Mg-La-Y-Ag compound MgLaYAg (space group P4mm, #99), (110)-oriented surface, 5.3-Å-thick slab / HSE06 / work function: 3.53 eV
In$_4$PAsSb$_2$ (space group P3m1, #156) / PBEsol / lowest zone-center optical phonon frequency (negative if imaginary): 26.70 1/cm
chrome carbide (Cr$_3$C$_2$) (space group Cmcm, #63), chromium-site titanium (site 2 of 2), substituted fraction x = 1/18 / r2SCAN / substitutional energy: -1.50 eV
Al$_2$Mg$_2$S$_2$Se$_3$, neutral antisite aluminum on the magnesium sublattice in a sheet, 36-atom supercell, elemental reference states / PBEsol / defect formation enthalpy ΔH$_f$: 1.73 eV
Sr-Zn-Al compound Sr$_3$Zn$_3$Al (space group P$\bar{1}$, #2), neutral zinc vacancy (next to 1 Al and 1 Zn), 28-atom supercell, elemental reference states / r2SCAN / defect formation enthalpy ΔH$_f$: 0.80 eV
Ga$_2$Cr$_2$Se$_5$S (space group Cm, #8) / rev-vdW-DF2 / ΔH$_f$: -0.56 eV/atom
α-AgGaO2 (space group R-3m), Mo substituting for Ga, 1 in 7 / vdW-DF-cx (remark: doubtful: it includes the strain energy of another functional's geometry) / substitutional energy: 1.59 eV
InGaSe$_3$ (indium gallium selenide) (space group P2$_1$/m, #11), sheet, 4 layers thick / r2SCAN+D3(BJ) / hole effective mass m$_h$* harmonically averaged over directions: 0.463 m_e
InZr$_4$C$_2$Se (space group P$\bar{6}$m2, #187), zirconium-site tin (site 2 of 2), substituted fraction x = 1/16 / r2SCAN / lattice parameter along the a axis: 3.421 Å / lattice parameter c: 13.83 Å / average distance from the dopant site to its 3 nearest neighbors: 2.487 Å / per-atom volume change ΔV/V$_0$: 0.177 %
MgNbCo2, (110) film, about 9 Å thick / PBEsol / magnetic moment: 0.00 μB/atom
W$_3$NbS$_5$Te$_3$ (space group P3m1, #156) / r2SCAN+D3(BJ) / DOS within ~0.4 eV of E$_F$: 0.266 states/eV per atom
W-Rh compound WRh$_3$ (space group P6$_3$/mmc, #194) / OFR2 / DOS within ~0.4 eV of E$_F$: 0.715 states/eV per atom
Nb-Rh-Pt-Zn compound NbRhPtZn (space group I$\bar{4}$m2, #119), neutral antisite rhodium on the zinc sublattice, 32-atom host supercell / r2SCAN / average outward movement of the atoms coordinating the defect site: -0.010 Å / largest displacement magnitude among host-lattice atoms: 0.119 Å
NaClF$_2$(10$\bar{1}$0) surface (space group R$\bar{3}$m, #166), 7.5-Å-thick slab / PET-MAD-S 1.6+D3(BJ) (machine-learned potential) / E$_{surf}$: 0.42 J/m²
Mg$_4$CdZnO$_6$ (magnesium cadmium zinc oxide) (space group C2/m, #12), neutral antisite cadmium on the zinc sublattice, 48-atom supercell, elemental reference states / BLYP (remark: doubtful: it includes the strain energy of another functional's geometry) / defect formation enthalpy ΔH$_f$: 1.29 eV
zircon-type ScVO4 (space group I41/amd) / PBEsol / electron effective mass m*: 1.04 m_e